DFT results

*Al(C<sub>2</sub>H<sub>5</sub>)<sub>3</sub> decomposition to *Al(C<sub>2</sub>H<sub>5</sub>)<sub>2</sub> + *C<sub>2</sub>H<sub>5</sub> over the Al-terminated (100) facet of RuAl already covered by 5.6 Cl adatoms per nm² (lateral cell area: 1.07 nm²) was studied in r²SCAN+rVV10//rev-vdW-DF2 (remark: the same calculation in rev-vdW-DF2 missed its lab check on clean surfaces' barriers; the search may have missed a lower arrangement of the layer; it binds differently on the clean surface), where its ΔE<sub>a</sub>,app (covered − clean), with gas-phase reference states equals -0.62 eV.
A surface N atom (bonded to 2 H and Al, and to B of the adsorbate; donating 2 H bonds to N; 0.1 Å above the adsorbate-free surface's top heavy atom) beside intact adsorbed BCl3 on AlN(10-10) with one NH<sub>2</sub> on each surface Al atom and one H on each surface N atom (θ = 1.08 nm⁻²) was studied in PBEsol ΔSCF on r²SCAN+rVV10 geometries (remark: its lab check passed, but had no case like this), where its binding energy E<sub>b</sub> of the nitrogen 1s level with respect to the vacuum level of the surface without adsorbates (calibrated to one measured line) equals 403.63 eV and its N 1s chemical shift referenced to the substrate's own N 1s line equals 2.69 eV.
The recoil ejection of Al2Cl6 from the surface of initially adsorbate-free Al(111) slab with Cl added at an areal density of 14.5 nm⁻² (Al<sub>2</sub>Cl<sub>6</sub> with 1 Al-Cl bond to the surface given 4.544 eV of translational energy straight out along the normal, its Al starting 1.21 Å under the highest atom, single run in a 0.83 nm² cell at 0 K) was studied in r²SCAN molecular dynamics (remark: the fragment may still share charge with the slab where its flight was stopped), where its Al<sub>2</sub>Cl<sub>7</sub> desorption angle, measured from the normal as it comes clear equals 2 degrees, its lateral kinetic energy of Al<sub>2</sub>Cl<sub>7</sub> as it clears the surface equals 0.00 eV, its E<sub>kin</sub> (rot. + vib.) of the outgoing Al<sub>2</sub>Cl<sub>7</sub> as it escapes the surface equals 0.30 eV, its slab kinetic energy at the moment of Al<sub>2</sub>Cl<sub>7</sub> escape equals 0.18 eV and its largest slab-atom displacement at the moment the ejected Al<sub>2</sub>Cl<sub>7</sub> comes clear equals 0.67 Å.
a single Al adatom at a square-microfacet (A-type) step on the Zr(0001) surface was studied in r²SCAN+rVV10 (remark: this method missed its lab check on barriers; the slab's magnetism may be an artefact), where its terrace hopping barrier, upper terrace equals 0.162 eV, its hop barrier for an adatom attached at the step's foot, moving along the step equals 0.475 eV, its step-down diffusion barrier via the hopping mechanism, relative to the upper-edge site equals 1.229 eV, its ES barrier for descent by hopping, E<sub>saddle</sub>(step) − E<sub>saddle</sub>(terrace) equals 0.932 eV, its E<sub>ex</sub> for descent of the step (from the upper edge) equals 0.234 eV and its ESB for descent by exchange (descent transition state relative to terrace transition state) equals -0.063 eV.
Within DD-r²SCAN, S<sub>C</sub> in diamond (C) (N↑ − N↓ equivalent to 1 μB at q = +1 and 0 μB at q = 0) is found to have a (0/+1) donor level above the valence band of 4.01 eV and a (0/+1) donor level below the conduction band of 1.57 eV.
an extra Pb atom in hydrogenated amorphous silicon nitride (SiN:H) with 20% H (charge 0, mean over cells' lowest sites) was studied in DD-PBE0 on r²SCAN geometries (remark: not checked against measurements; the glass is a bond-switching model; the guest binds to a flaw of the glass in some cells), where its formation energy with μ_Pb set to the energy of an isolated Pb atom equals -0.94 eV.
The reaction Ni(tfac)2* + 2 H* (on O) → Ni vacancy holding 2 H + Ni(tfac)2(g) (tfac = trifluoroacetylacetonate) at a top Ni atom (originally bonded to 5 O) on clean (100) surface of NiO (A = 1.38 nm² per surface cell) was studied in RPBE//r²SCAN+rVV10 (remark: not checked against measurements; another spin state is close in energy; crowded by its periodic images), where its energy change on desorption of the etch product equals -1.17 eV.
polar orthorhombic (Pca21) Hf<sub>0.5</sub>Zr<sub>0.5</sub>O<sub>2</sub> with Ga on 6.25% of the cation sites and P on 6.25% of the cation sites (0 GPa, Hf<sub>14</sub>Zr<sub>14</sub>Ga<sub>2</sub>P<sub>2</sub>O<sub>64</sub> quasirandom supercell, single configuration, single domain, 1-axis on the long axis, 3-axis on the polarization vector as defined from cubic fluorite) was studied in DFT (PBEsol) (remark: not checked against measurements), where its second-order elastic constant C44 equals 71 GPa, its second-order elastic constant C55 equals 66 GPa and its second-order elastic constant C66 equals 81 GPa.